DFT results

Compound; Space group; Method; Result
La4Ir6O19; I23, no. 197; r²SCAN; "n(La 5d) per atom summed over filled states 1.0; occupied La 5d band center relative to the valence band maximum -4.15 eV; n(La 4f) per atom summed over filled states 0.2; occupied La 4f band center relative to the valence band maximum -3.04 eV; n(Ir 5d) per atom summed over filled states 6.6; occupied Ir 5d band center relative to the valence band maximum -4.09 eV"
CsBaF3; C2/c, no. 15; r²SCAN; "n(Cs 5p) per atom summed over filled states 5.9; occupied Cs 5p band center relative to the valence band maximum -5.08 eV; n(Ba 5p) per atom summed over filled states 5.9; occupied Ba 5p band center relative to the valence band maximum -8.44 eV; n(F 2p) per atom summed over filled states 5.8; occupied F 2p band center relative to the valence band maximum -0.67 eV"
La2AgZn; Pmm2; r²SCAN; "n(La 5d) per atom summed over filled states 2.5; occupied La 5d band centre relative to EF -1.60 eV; n(La 4f) per atom summed over filled states 0.2; occupied La 4f band centre relative to EF -1.17 eV; n(Ag 4d) per atom summed over filled states 9.7; occupied Ag 4d band centre relative to EF -5.11 eV"
C12H12CaN2O8; P21/c, no. 14; r²SCAN+rVV10; "n(H 1s) per atom summed over filled states 0.6; occupied H 1s band center relative to the valence band maximum -6.27 eV"
YFeGa3; Pm-3m, no. 221; r²SCAN; "n(Y 4d) per atom summed over filled states 2.4; occupied Y 4d band centre relative to EF -2.65 eV; n(Fe 3d) per atom summed over filled states 6.8; occupied Fe 3d band centre relative to EF -2.28 eV; n(Ga 4s) per atom summed over filled states 1.1; occupied Ga 4s band centre relative to EF -6.66 eV"
monoclinic double perovskite Sr2NiTeO6; -; r²SCAN+U; "n(O 2p) per atom summed over filled states 5.2; occupied O 2p band center relative to the valence band maximum -2.10 eV"
TaPd2Au; Pmmm, no. 47; r²SCAN; "n(Ta 5d) per atom summed over filled states 3.8; occupied Ta 5d band centre relative to EF -2.95 eV; n(Pd 4d) per atom summed over filled states 9.2; occupied Pd 4d band centre relative to EF -3.64 eV; n(Au 5d) per atom summed over filled states 9.6; occupied Au 5d band centre relative to EF -4.95 eV"
BiGaAsO6; P-31c, no. 163; r²SCAN; "n(O 2p) per atom summed over filled states 4.9; occupied O 2p band centre relative to EF -3.27 eV"
SrNiGe2; Cmcm, no. 63; r²SCAN; "n(Ni 3d) per atom summed over filled states 8.9; occupied Ni 3d band centre relative to EF -2.01 eV; n(Ge 4s) per atom summed over filled states 1.5; occupied Ge 4s band centre relative to EF -8.59 eV; n(Ge 4p) per atom summed over filled states 3.2; occupied Ge 4p band centre relative to EF -2.77 eV"
AgTeO3; P21/c, no. 14; r²SCAN; "n(O 2p) per atom summed over filled states 5.0; occupied O 2p band center relative to the valence band maximum -3.40 eV"
ScRuCuIn; Pmmm, no. 47; r²SCAN; "n(Sc 3d) per atom summed over filled states 1.8; occupied Sc 3d band centre relative to EF -2.48 eV; n(Ru 4d) per atom summed over filled states 7.6; occupied Ru 4d band centre relative to EF -2.21 eV; n(Cu 3d) per atom summed over filled states 9.7; occupied Cu 3d band centre relative to EF -3.49 eV"
Tl2ZnSnF6; R-3, no. 148; r²SCAN; "n(Tl 6s) per atom summed over filled states 1.9; occupied Tl 6s band center relative to the valence band maximum -3.63 eV; n(Tl 6p) per atom summed over filled states 0.5; occupied Tl 6p band center relative to the valence band maximum -4.33 eV; n(Zn 3d) per atom summed over filled states 10; occupied Zn 3d band center relative to the valence band maximum -4.64 eV"
K2NHS2O6; C2/c; r²SCAN; "n(K 3p) per atom summed over filled states 6.0; occupied K 3p band center relative to the valence band maximum -11.17 eV; n(N 2p) per atom summed over filled states 4.3; occupied N 2p band center relative to the valence band maximum -4.71 eV; n(H 1s) per atom summed over filled states 0.5; occupied H 1s band center relative to the valence band maximum -8.00 eV"
C12H14N4O6; P-1; r²SCAN+rVV10; "n(C 2p) per atom summed over filled states 2.4; occupied C 2p band center relative to the valence band maximum -5.83 eV; n(H 1s) per atom summed over filled states 0.6; occupied H 1s band center relative to the valence band maximum -5.98 eV; n(O 2p) per atom summed over filled states 4.6; occupied O 2p band center relative to the valence band maximum -4.07 eV"
NiRuSbO6; P-31c; r²SCAN+U; "n(Sb 5p) per atom summed over filled states 1.0; occupied Sb 5p band center relative to the valence band maximum -5.38 eV; n(O 2p) per atom summed over filled states 4.9; occupied O 2p band center relative to the valence band maximum -3.33 eV"
Sc8MnAl2; Immm, no. 71; r²SCAN; "n(Sc 3d) per atom summed over filled states 1.9; occupied Sc 3d band centre relative to EF -1.21 eV; n(Mn 3d) per atom summed over filled states 5.7; occupied Mn 3d band centre relative to EF -2.68 eV; n(Al 3p) per atom summed over filled states 2.9; occupied Al 3p band centre relative to EF -1.85 eV"
Au2Ge2Bi; I4/mmm, no. 139; r²SCAN; "n(Bi 6s) per atom summed over filled states 2.0; occupied Bi 6s band centre relative to EF -10.88 eV; n(Bi 6p) per atom summed over filled states 3.0; occupied Bi 6p band centre relative to EF -2.93 eV"
Zr2NiAs; P21/m, no. 11; r²SCAN; "n(As 4p) per atom summed over filled states 3.8; occupied As 4p band centre relative to EF -4.18 eV"
Sr4Pd3Ga; Pmm2, no. 25; r²SCAN; "n(Pd 4d) per atom summed over filled states 9.7; occupied Pd 4d band centre relative to EF -2.65 eV; n(Ga 4s) per atom summed over filled states 1.6; occupied Ga 4s band centre relative to EF -6.13 eV; n(Ga 4p) per atom summed over filled states 2.8; occupied Ga 4p band centre relative to EF -1.70 eV"
Zr3Fe2Zn3; P-62m, no. 189; r²SCAN; "n(Zr 4d) per atom summed over filled states 3.4; occupied Zr 4d band centre relative to EF -2.08 eV; n(Fe 3d) per atom summed over filled states 6.8; occupied Fe 3d band centre relative to EF -2.47 eV; n(Zn 3d) per atom summed over filled states 9.9; occupied Zn 3d band centre relative to EF -7.35 eV"
Hf5Fe3; P4/mmm, no. 123; r²SCAN; "n(Hf 5d) per atom summed over filled states 3.1; occupied Hf 5d band centre relative to EF -2.08 eV; n(Fe 3d) per atom summed over filled states 6.9; occupied Fe 3d band centre relative to EF -1.68 eV"
BaAg6In12; R-3m; r²SCAN; "n(Ba 5p) per atom summed over filled states 6.0; occupied Ba 5p band centre relative to EF -14.69 eV; n(Ag 4d) per atom summed over filled states 9.7; occupied Ag 4d band centre relative to EF -5.49 eV; n(In 5s) per atom summed over filled states 1.3; occupied In 5s band centre relative to EF -5.36 eV"
RbPdNp2S4; Cmcm, no. 63; r²SCAN; "n(Rb 4p) per atom summed over filled states 6.0; occupied Rb 4p band centre relative to EF -11.18 eV; n(Pd 4d) per atom summed over filled states 9.2; occupied Pd 4d band centre relative to EF -2.49 eV; n(Np 6d) per atom summed over filled states 2.1; n(Np 5f) per atom summed over filled states 4.1"
MnH2Se2O8; P21/c; r²SCAN+U; "n(O 2p) per atom summed over filled states 4.9; occupied O 2p band center relative to the valence band maximum -3.69 eV"
LiCe3(PO4)4; P1; r²SCAN+U; "n(Ce 5d) per atom summed over filled states 1.3; occupied Ce 5d band center relative to the valence band maximum -5.14 eV; n(Ce 4f) per atom summed over filled states 0.9; occupied Ce 4f band center relative to the valence band maximum -1.85 eV; n(P 3p) per atom summed over filled states 1.0; occupied P 3p band center relative to the valence band maximum -6.45 eV"
Rb2PbZn2Se4; C2/m, no. 12; r²SCAN+rVV10; "n(Rb 4p) per atom summed over filled states 6.0; occupied Rb 4p band center relative to the valence band maximum -11.24 eV; n(Pb 6s) per atom summed over filled states 2.0; occupied Pb 6s band center relative to the valence band maximum -7.06 eV; n(Pb 6p) per atom summed over filled states 1.6; n(Zn 3d) per atom summed over filled states 10"
Ta5VW2; I4/mmm, no. 139; r²SCAN; "n(Ta 5d) per atom summed over filled states 4.0; occupied Ta 5d band centre relative to EF -1.93 eV; n(V 3d) per atom summed over filled states 3.8; occupied V 3d band centre relative to EF -1.33 eV; n(W 5d) per atom summed over filled states 5.0; occupied W 5d band centre relative to EF -2.09 eV"
WMo3S8; P-6m2, no. 187; r²SCAN+rVV10; "n(W 5d) per atom summed over filled states 4.9; n(Mo 4d) per atom summed over filled states 5.1; occupied Mo 4d band center relative to the valence band maximum -3.75 eV; n(S 3p) per atom summed over filled states 4.3; occupied S 3p band center relative to the valence band maximum -4.02 eV"
C10H12N2O2; P21, no. 4; r²SCAN+rVV10; "n(N 2p) per atom summed over filled states 3.4; occupied N 2p band center relative to the valence band maximum -4.32 eV"
KY2CuBr8; P-1, no. 2; r²SCAN+rVV10; "n(K 3p) per atom summed over filled states 6.0; occupied K 3p band center relative to the valence band maximum -13.15 eV; n(Y 4d) per atom summed over filled states 1.6; n(Cu 3d) per atom summed over filled states 9.8; occupied Cu 3d band center relative to the valence band maximum -0.49 eV; n(Br 4p) per atom summed over filled states 5.4"
Pt8InAl2; C2/m, no. 12; r²SCAN; "n(Pt 5d) per atom summed over filled states 9.0; occupied Pt 5d band centre relative to EF -3.40 eV; n(In 5s) per atom summed over filled states 1.1; occupied In 5s band centre relative to EF -6.89 eV; n(In 5p) per atom summed over filled states 2.2; occupied In 5p band centre relative to EF -4.43 eV"
CsZnPdF5; Imma; r²SCAN; "n(Cs 5p) per atom summed over filled states 6.0; occupied Cs 5p band center relative to the valence band maximum -7.22 eV; n(Zn 3d) per atom summed over filled states 9.9; occupied Zn 3d band center relative to the valence band maximum -4.98 eV; n(Pd 4d) per atom summed over filled states 8.4; occupied Pd 4d band center relative to the valence band maximum -2.16 eV"